{"compound": "Cd2SeTe", "space_group": "P3m1", "method": "PBEsol", "bulk modulus [GPa]": 45}
{"compound": "MoAg", "space_group": "P-6m2", "method": "MACE-MPA-0 (machine-learned potential)", "bulk modulus [GPa]": 152}